Simulation summary

| Crystal | Symmetry | System | measured | Functional | Remark | Mean electron effective mass [electron masses] |
|---|---|---|---|---|---|---|
| ordered Ta0.75Nb0.25NO | Cm, monoclinic | (100) biaxial strain, ε = -3% | - | DFT (PBE) | doubtful | 0.68 |
| In2Sb2S3Te2Se | - | sheet | - | GLLB-SC | - | 0.56 |
| ordered Zr0.5Ti0.5O2 | P2_1/m, monoclinic | 3 GPa | - | DFT-LDA | doubtful: the cell's symmetry or starting geometry may have kept it from a lower structure | 1.07 |
| PbBiFeTiO6 | Imm2, orthorhombic | (100) biaxial strain, ε_∥ = -1.5%, ε_⊥ = 0 | - | DFT (PBEsol) | - | 1.41 |
| GeTiO4 | P312 | -1% biaxial strain in the (0001) plane | - | AM05 | - | 1.66 |
| pyrochlore Lu2Zr2O7 | Fd-3m | - | - | DFT (PBEsol) | - | 0.55 |
| PbHgS2 | P3m1, trigonal | cell parameters taken from PbCdS2 | - | DFT (PBE) | - | 0.19 |
| AlN | F-43m | -2% biaxial strain in the (111) plane | - | DFT (PBE) | - | 0.37 |
| Al3Ta3N8 | Pm, monoclinic | (001) biaxial strain, ε = +0.75% | - | DFT (PBEsol) | - | 0.98 |
| CsKMgSe2 | P-4m2, tetragonal | 4.5 GPa | - | DFT (PBEsol) | - | 0.40 |
| ordered Hf0.5Zr0.5O2 | Pc, monoclinic | 16 GPa | - | DFT (PBE) | doubtful | 1.66 |
| K2TaSbO6 | P4/mmm, tetragonal | uniaxial [110] strain of +3% | - | rSCAN | - | 0.25 |
| LiBiZr2Se6 | Pmm2 | - | - | DFT-LDA | doubtful: the gap is so narrow that the bands may be inverted | 0.59 |
| InAl2N3 | Cmc2_1, orthorhombic | - | - | DFT (PBEsol) | - | 0.23 |
| ordered In0.25Ga0.375Al0.375N | Pm, monoclinic | - | - | DFT (r2SCAN) | - | 0.21 |
| beta-germanium nitride | P6_3/m, hexagonal | uniaxial [1-100] strain of +0.75% | - | DFT (PBE) | - | 0.21 |
| PAsO4 | Pnma | -2% biaxial strain in the (100) plane | - | rev-vdW-DF2 | - | 1.17 |
| YScBi2O6 | R3, rhombohedral | - | - | DFT (PBEsol) | - | 1.21 |
| Al3As2Sb | I-4m2, tetragonal | - | - | DFT (PBE) | - | 0.11 |
| ordered Sn3Mg0.5Zn0.5O4 | - | two-dimensional (2D) nanosheet | - | DFT (PBEsol) | - | 0.54 |
| Mg2Te3O8 | C2/c, monoclinic | - | - | DFT (r2SCAN) | - | 2.53 |
| CsH2SbO4 | P2_1, monoclinic | - | - | PBE+D3 | - | 0.63 |
| Mo4SSe7 | Cm | +1.6% biaxial strain in the (100) plane | - | GFN1-xTB (tight binding) | - | 0.95 |
| ordered Ca0.5Sr0.5SnO3 | P4/mmm, tetragonal | - | - | DFT (PBEsol) | - | 0.21 |
| W3MoS8 | P-6m2 | - | - | DFT-LDA | - | 0.58 |
| ordered Hf0.5Ti0.5O2 | Pmn2_1, orthorhombic | 20 GPa | - | DFT (PBE) | - | 1.43 |
| CsInO2 | P63/mmc | at 16 GPa | - | DFT (r2SCAN) | - | 0.35 |
| ordered Sn0.1Si0.4Ge0.5 | I-4, tetragonal | +1% strain along the [001] axis, no transverse cell relaxation | - | GFN1-xTB (tight binding) | doubtful | 0.29 |
| MgP2SnS6 | - | sheet | - | DFT (r2SCAN) | - | 0.67 |
| ordered Sn0.5Ge0.5Bi2S4 | - | two-dimensional (2D) nanosheet | - | GLLB-SC | - | 0.18 |
| β-silicon nitride | - | applied [11-20]–[1-100] shear of +0.75% | Si3N4 (amorphous): electron mass 0.5 m_e (film, approximate value) | GFN1-xTB (tight binding) | - | 1.26 |
| Mg3SSe2 | P3m1, trigonal | - | - | optB88-vdW | - | 0.22 |